According to r2SCAN meta-GGA, L12 lanthanum tristannide (remark: not checked against measurements; the lattice has imaginary phonons at 295 K in one or more functionals) has a La-s fraction of the projected DOS at the Fermi energy of 1 %, a La p-state weight in the summed PDOS at E_F of 1 %, a La d contribution to the projected density of states at the Fermi level of 18 %, a lanthanum f character at the Fermi level (normalized to the summed PDOS) of 9 %, a Sn-s fraction of the projected DOS at the Fermi energy of 10 % and a Sn p-state weight in the summed PDOS at E_F of 59 %.

According to r2SCAN meta-GGA, cubic Laves phase HfMo2 (remark: not checked against measurements) has a Hf-s fraction of the projected DOS at the Fermi energy of 1 %, a Hf p-state weight in the summed PDOS at E_F of 2 %, a Hf d contribution to the projected density of states at the Fermi level of 28 %, a Mo-s fraction of the projected DOS at the Fermi energy of 7 %, a Mo p-state weight in the summed PDOS at E_F of 5 % and a Mo d contribution to the projected density of states at the Fermi level of 57 %.

At the r2SCAN meta-GGA level, NiAs-type platinum monobismuthide (No. 194) (remark: not checked against measurements) shows a Pt-s fraction of the projected DOS at the Fermi energy of 3 %, a Pt p-state weight in the summed PDOS at E_F of 3 %, a Pt d contribution to the projected density of states at the Fermi level of 38 %, a Bi-s fraction of the projected DOS at the Fermi energy of 5 % and a Bi p-state weight in the summed PDOS at E_F of 50 %.

According to r2SCAN meta-GGA, Ti3SiC2 (titanium silicon carbide) (No. 194) (remark: not checked against measurements) has a Ti-s fraction of the projected DOS at the Fermi energy of 1 %, a Ti p-state weight in the summed PDOS at E_F of 3 %, a Ti d contribution to the projected density of states at the Fermi level of 84 %, a Si-s fraction of the projected DOS at the Fermi energy of 1 %, a Si p-state weight in the summed PDOS at E_F of 6 % and a Si d contribution to the projected density of states at the Fermi level of 1 %.

At the r2SCAN meta-GGA level, InRuSc2 (No. 123) (remark: not checked against measurements) shows a Sc-s fraction of the projected DOS at the Fermi energy of 3 %, a Sc p-state weight in the summed PDOS at E_F of 2 %, a Sc d contribution to the projected density of states at the Fermi level of 49 %, a Ru-s fraction of the projected DOS at the Fermi energy of 1 %, a Ru p-state weight in the summed PDOS at E_F of 3 % and a Ru d contribution to the projected density of states at the Fermi level of 16 %.

At the r2SCAN meta-GGA level, Cu2La (No. 191) (remark: not checked against measurements) shows a La-s fraction of the projected DOS at the Fermi energy of 10 %, a La p-state weight in the summed PDOS at E_F of 1 %, a La d contribution to the projected density of states at the Fermi level of 54 %, a lanthanum f character at the Fermi level (normalized to the summed PDOS) of 6 %, a Cu-s fraction of the projected DOS at the Fermi energy of 8 % and a Cu p-state weight in the summed PDOS at E_F of 12 %.

At the r2SCAN meta-GGA level, Heusler GeNi2Zn (remark: not checked against measurements) shows a Ge-s fraction of the projected DOS at the Fermi energy of 4 % and a Ge p-state weight in the summed PDOS at E_F of 21 %.

According to r2SCAN meta-GGA, Heusler AlHfNi2 (No. 225) (remark: not checked against measurements) has a Ni d contribution to the projected density of states at the Fermi level of 52 %.

According to r2SCAN meta-GGA, damiaoite (In2Pt) (remark: not checked against measurements) has a Pt-s fraction of the projected DOS at the Fermi energy of 3 %, a Pt p-state weight in the summed PDOS at E_F of 4 %, a Pt d contribution to the projected density of states at the Fermi level of 20 %, an In-s fraction of the projected DOS at the Fermi energy of 11 %, an In p-state weight in the summed PDOS at E_F of 61 % and an In d contribution to the projected density of states at the Fermi level of 1 %.

At the r2SCAN meta-GGA level, B27 titanium monosilicide (remark: not checked against measurements) shows a Ti-s fraction of the projected DOS at the Fermi energy of 1 %, a Ti p-state weight in the summed PDOS at E_F of 2 %, a Ti d contribution to the projected density of states at the Fermi level of 85 %, a Si-s fraction of the projected DOS at the Fermi energy of 1 %, a Si p-state weight in the summed PDOS at E_F of 9 % and a Si d contribution to the projected density of states at the Fermi level of 3 %.

At the r2SCAN meta-GGA level, CaCu2Ge2 (I4/mmm) (remark: not checked against measurements) shows a Ge-s fraction of the projected DOS at the Fermi energy of 5 % and a Ge p-state weight in the summed PDOS at E_F of 58 %.

According to r2SCAN meta-GGA, Heusler Rh2CuSn (Fm-3m) (remark: not checked against measurements) has a Rh-s fraction of the projected DOS at the Fermi energy of 3 %, a Rh p-state weight in the summed PDOS at E_F of 1 %, a Rh d contribution to the projected density of states at the Fermi level of 77 %, a Cu-s fraction of the projected DOS at the Fermi energy of 1 %, a Cu p-state weight in the summed PDOS at E_F of 1 % and a Cu d contribution to the projected density of states at the Fermi level of 10 %.